Computed values

According to a mean-field microkinetic model on RPBE//rev-vdW-DF2 (worse than guessing on published processes), the Co(CO)3(NO)/CH3CH2OH thermal ALD process for Co on Co(0001) (doses: 10 Pa for 2 s then 100 Pa for 10 s, with 5 s purges) (remark: this model missed its lab check; the model has no sink for the precursor's carbon, so any that stays limits growth; no sign that the precursor is stable) has an upper bound of the ALD temperature window, 50–400 °C scan of 350 °C.
According to a mean-field microkinetic model on RPBE//rev-vdW-DF2 (worse than guessing on published processes), Ru thermal ALD on the Ru(10-15) surface with sequential Ru(Me-amd)2(CO)2, O2 and H2 pulses (doses: 10 Pa for 2 s then 100 Pa for 10 s then 100 Pa for 10 s, with 5 s purges, Me-amd: N,N'-dimethylacetamidinate) (remark: this model missed its lab check; every site acts as a step edge in the model; the precursor already loosens a ligand as it lands; the model has no sink for the precursor's carbon, so any that stays limits growth; no sign that the precursor is stable; near this end, growth that counts as self-limited may still rise with the dose) has an upper bound of the ALD temperature window, 50–400 °C scan of 200 °C.
According to a mean-field microkinetic model on optB88-vdW//rev-vdW-DF2 (worse than guessing on published processes), thermal ALD of Cu on Cu(111) using Cu(hfac)(cod) followed by Zn(C2H5)2 (doses: 10 Pa for 2 s then 100 Pa for 10 s, with 5 s purges, cod: 1,5-cyclooctadiene, hfac: hexafluoroacetylacetonate) (remark: this model missed its lab check; the window may not be saturated; the precursor already loosens a ligand as it lands; the model has no sink for the precursor's carbon, so any that stays limits growth; no sign that the precursor is stable) has an upper bound of the ALD temperature window, 50–400 °C scan of 50 °C.
At the level of a mean-field microkinetic model on r2SCAN+rVV10//rev-vdW-DF2 (worse than guessing on published processes), thermal ALD of Ir on Ir(100) from Ir(CH2CHCH2)(CO)3, then H2O (doses: 10 Pa for 2 s then 100 Pa for 10 s, with 5 s purges) (remark: this model missed its lab check; the precursor already loosens a ligand as it lands; the model has no sink for the precursor's carbon, so any that stays limits growth; no sign that the precursor is stable; the window has gaps) shows an upper bound of the ALD temperature window, 50–400 °C scan of 300 °C.
According to a mean-field microkinetic model on RPBE//rev-vdW-DF2 (worse than guessing on published processes), an ALD cycle of NiCp(NO) then O2 depositing Ni thermally on Ni(111) (doses: 10 Pa for 2 s then 100 Pa for 10 s, with 5 s purges) (remark: this model missed its lab check; the growth of metal is probably false, as such processes give oxides; the model has no sink for the precursor's carbon, so any that stays limits growth; no sign that the precursor is stable; saturation is unsure, as dense layers rebuild the surface) has an upper bound of the ALD temperature window, 50–400 °C scan of 400 °C.
According to a mean-field microkinetic model on rev-vdW-DF2 (worse than guessing on published processes), CpPtMe3/H2O2 thermal ALD of Pt on Pt(111) (doses: 10 Pa for 2 s then 100 Pa for 10 s, with 5 s purges) (remark: this model missed its lab check; the precursor already loosens a ligand as it lands; the model has no sink for the precursor's carbon, so any that stays limits growth; no sign that the precursor is stable; saturation is unsure, as dense layers rebuild the surface; the precursor may go on decomposing, so the real window may end far lower; the film may be impure) has an upper bound of the ALD temperature window, 50–400 °C scan of 400 °C.